{"compound": "amorphous InGaZnO₄ quenched at 270 K/ps", "system": "In atom (neighbours O at 2.08, 2.11, 2.13 and 2.48 Å; H at 1.85 Å; nearest metal Ga at 3.03 Å; 1.85 Å from the defect) at an O vacancy holding one H (charge -1; as H on metal; the missing O was bonded to 2 In and 1 Ga; nearest metals Ga at 1.6 Å, In at 2.1 Å, In at 2.7 Å, Ga at 3.5 Å and Ga at 3.6 Å)", "method": "HSE06 ΔSCF on r2SCAN geometries", "remark": "not checked against measurements; a learned potential made the glass; it may ionize in a larger cell; metals trap two of the electrons, and in HSE06 such forms are almost never as stable as charge +1; without the cell's charged background, about 0.2 eV higher per unit of positive charge", "In 3d core-level binding energy shift relative to the In average in the defect-free film [eV]": -0.05}
{"compound": "amorphous In-Ga-Zn oxide (In:Ga:Zn = 3:1:1)", "system": "In atom (neighbours O at 2.06, 2.08, 2.12, 2.12 and 2.62 Å; nearest metal Zn at 3.00 Å; 2.59 Å from the defect) at an O vacancy (charge +2; the missing O was bonded to 2 In and 1 Zn; nearest metals In at 2.6 Å, In at 2.6 Å, Zn at 2.9 Å, Ga at 3.1 Å and In at 3.5 Å)", "method": "r2SCAN ΔSCF", "remark": "not checked against measurements; a learned potential made the glass; includes a lasting rearrangement of the glass; without the cell's charged background, about 0.2 eV higher per unit of positive charge", "In 3d core-level binding energy shift relative to the In average in the defect-free film [eV]": 0.08}
{"compound": "diamond cubic Si", "system": "In-S pair (In_Si–S_Si), charge +1, atom: In with 3 Si at 2.51 Å and 1 S at 2.73 Å, part of the defect", "method": "r2SCAN ΔSCF", "remark": "such values missed their lab check, which had only other elements; one k-point can split like atoms by about 0.3 eV", "In 3d core-level binding energy shift relative to substitutional In on the Si site in charge state -1 [eV]": 1.30, "In 3d BE shift due to initial-state effects, relative to the In-on-Si defect at q = -1 [eV]": 1.13, "final-state contribution to the In 3d core-level shift relative to In on the Si site in charge state -1 [eV]": 0.17}
{"compound": "non-crystalline In–Ga–Zn oxide with [In]:[Ga]:[Zn] = 4:2:3", "system": "In atom (neighbours O at 2.10, 2.19, 2.28, 2.32 and 2.42 Å; H at 1.77 Å; nearest metal Ga at 3.10 Å; 1.77 Å from the defect) at interstitial H (charge -1; as H on metal; nearest metals In at 1.8 Å, In at 2.2 Å, Zn at 2.4 Å, In at 2.5 Å and In at 3.1 Å)", "method": "r2SCAN ΔSCF", "remark": "not checked against measurements; a learned potential made the glass; usually not the lowest form at this charge; without the cell's charged background, about 0.2 eV higher per unit of positive charge", "In 3d core-level binding energy shift relative to the In average in the defect-free film [eV]": 0.19}
{"compound": "cubic In₂O₃", "system": "P dopant on an O site, charge +1, atom: In with 4 O at 2.09 to 2.18 Å and 1 P at 2.34 Å, 2.3 Å from the defect", "method": "HSE06 ΔSCF on r2SCAN geometries", "remark": "such values missed their lab check, which had only other elements", "indium 3d core-electron binding energy minus its value at the same site in the defect-free lattice [eV]": 0.30, "In 3d binding energy minus its site-averaged value in the defect-free lattice [eV]": 0.31}
{"compound": "non-crystalline In–Ga–Zn oxide with [In]:[Ga]:[Zn] = 2:2:1", "system": "In atom (neighbours O at 2.07, 2.08, 2.09, 2.20 and 2.23 Å; nearest metal Ga at 2.95 Å; 3.64 Å from the defect) at interstitial H (charge +1; as a hydroxyl; nearest metals In at 2.4 Å, In at 2.6 Å, Ga at 2.7 Å, In at 3.1 Å and In at 3.3 Å)", "method": "r2SCAN ΔSCF", "remark": "not checked against measurements; a learned potential made the glass; includes a lasting rearrangement of the glass; without the cell's charged background, about 0.2 eV higher per unit of positive charge", "In 3d core-level binding energy shift relative to the In average in the defect-free film [eV]": 0.17}
{"compound": "non-crystalline In–Ga–Zn oxide with [In]:[Ga]:[Zn] = 10:1:1", "system": "In atom (with a share of the trapped electrons; neighbours O at 2.16, 2.22, 2.31 and 2.41 Å; nearest metal In at 3.19 Å; 1.85 Å from the defect) at an O vacancy (charge 0; the missing O was bonded to 3 In; nearest metals In at 1.9 Å, In at 2.0 Å, In at 2.3 Å, In at 3.5 Å and In at 3.8 Å)", "method": "HSE06 ΔSCF on r2SCAN geometries", "remark": "not checked against measurements; a learned potential made the glass; it may ionize in a larger cell", "In 3d core-level binding energy shift relative to the In average in the defect-free film [eV]": -0.44}
{"compound": "amorphous In-Ga oxide (In:Ga = 3:1)", "system": "In atom (with a share of the trapped electrons; neighbours O at 2.15, 2.21, 2.32, 2.44 and 2.62 Å; nearest metal Ga at 2.66 Å; 1.79 Å from the defect) at an O vacancy (charge 0; the missing O was bonded to 3 In and 1 Ga; nearest metals Ga at 1.5 Å, In at 1.8 Å, In at 2.4 Å, In at 3.3 Å and Ga at 3.3 Å)", "method": "LAK ΔSCF on r2SCAN geometries", "remark": "not checked against measurements; a learned potential made the glass", "In 3d core-level binding energy shift relative to the In average in the defect-free film [eV]": -0.07}
{"compound": "non-crystalline In–Ga–Zn oxide with [In]:[Ga]:[Zn] = 2:1:1", "system": "In atom (neighbours O at 2.04, 2.04, 2.18, 2.18 and 2.29 Å; nearest metal Zn at 2.92 Å; 2.57 Å from the defect) at interstitial H (charge +1; as a hydroxyl; nearest metals In at 2.6 Å, Ga at 2.6 Å, In at 2.7 Å, Ga at 2.8 Å and In at 2.8 Å)", "method": "LAK ΔSCF on r2SCAN geometries", "remark": "not checked against measurements; a learned potential made the glass; without the cell's charged background, about 0.2 eV higher per unit of positive charge", "In 3d core-level binding energy shift relative to the In average in the defect-free film [eV]": 0.52}
{"compound": "amorphous In-Ga-O with In:Ga = 1:1", "system": "In atom (with a share of the trapped electrons; neighbours O at 2.09, 2.13, 2.19 and 2.26 Å; nearest metal Ga at 3.01 Å; 1.82 Å from the defect) at an O vacancy (charge 0; the missing O was bonded to 3 In and 1 Ga; nearest metals Ga at 1.8 Å, In at 1.8 Å, In at 2.2 Å, In at 2.5 Å and Ga at 3.3 Å)", "method": "HSE06 ΔSCF on r2SCAN geometries", "remark": "not checked against measurements; a learned potential made the glass", "In 3d core-level binding energy shift relative to the In average in the defect-free film [eV]": -0.38}
{"compound": "non-crystalline In–Ga–Zn oxide with [In]:[Ga]:[Zn] = 5:1:3", "system": "In atom (with a share of the trapped electrons; neighbours O at 2.11, 2.20, 2.20, 2.22 and 2.49 Å; nearest metal In at 2.84 Å; 2.12 Å from the defect) at an O vacancy (charge 0; the missing O was bonded to 3 In and 1 Ga; nearest metals In at 2.0 Å, In at 2.1 Å, In at 2.3 Å, Ga at 2.6 Å and In at 3.5 Å)", "method": "HSE06 ΔSCF on r2SCAN geometries", "remark": "not checked against measurements; a learned potential made the glass; it may ionize in a larger cell", "In 3d core-level binding energy shift relative to the In average in the defect-free film [eV]": -0.43}
{"compound": "non-crystalline In–Ga–Zn oxide with [In]:[Ga]:[Zn] = 3:1:2", "system": "metal with a share of the trapped electrons at an O vacancy (charge 0)", "method": "LAK ΔSCF on r2SCAN geometries", "remark": "not checked against measurements; a learned potential made the glass; some sites may ionize in a larger cell; some sites include a lasting rearrangement of the glass", "average In 3d binding energy shift of the 7 In atoms coordinated by 5 O, with respect to the In average in the defect-free film [eV]": -0.38}
{"compound": "amorphous In-Zn-O with In:Zn = 1:2", "system": "metal with a share of the trapped electrons at an O vacancy (charge 0)", "method": "LAK ΔSCF on r2SCAN geometries", "remark": "not checked against measurements; a learned potential made the glass; some sites may ionize in a larger cell; some sites aren't minima in HSE06; some sites include a lasting rearrangement of the glass", "In 3d XPS binding-energy shift from the element's average in the defect-free film (mean over 10 In-occupied sites) [eV]": -0.25, "lowest shift in In 3d core-electron binding energy (ΔCEBE) among 10 indium sites, measured from the indium mean in the defect-free film [eV]": -0.65, "highest In 3d core-level shift among 10 In sites, relative to the mean In 3d binding energy of the defect-free film [eV]": 0.25, "1-sigma scatter of the In 3d core-electron binding energy shift (ΔCEBE) across 10 sites where the atom concerned is indium [eV]": 0.36, "average In 3d binding energy shift of the 4 In atoms coordinated by 3 O, with respect to the In average in the defect-free film [eV]": -0.08, "average In 3d binding energy shift of the 3 In atoms coordinated by 4 O, with respect to the In average in the defect-free film [eV]": -0.23}